Compound, Space group, Case, Theory, Remark, Result
triclinic TlTeS, P1, -, DFT (PBEsol), -, lowest optical phonon at the zone centre (negative if imaginary) 29.28 cm⁻¹
tetragonal MgLaNiSi2, I-4m2, on the lattice of MgLaPdSi2, DFT (PBEsol), -, phonon-limited resistivity at 300 K 20.2 μΩ cm
tetragonal CaTl2SiSe4, I-42m, -, MACE-MPA-0 (machine-learned potential), -, formation energy -0.82 eV per atom
cubic TiTaW2, F-43m, -, DFT (PBEsol), without LO-TO splitting, highest zone-center phonon 266 cm⁻¹
trigonal MgCO3 (magnesium carbonate), P321, "+2% uniaxial strain along [0001], other dimensions held", DFT (PBEsol), -, calculated band gap 4.73 eV
trigonal CaCd2Sb2, P-3m1, at 2 GPa, hybrid DFT (HSE06), -, calculated smallest direct gap 0.932 eV
cubic WO2 (tungsten(IV) oxide), Fm-3m, at 10 GPa, DFT (PBEsol), -, elastic constant C44 85.23 GPa; Poisson's ratio (Hill average) 0.458
rhombohedral Ga3AlP2As2, R3m, +1% biaxial strain in the (11-20) plane, hybrid DFT (HSE06), -, calculated band gap 1.88 eV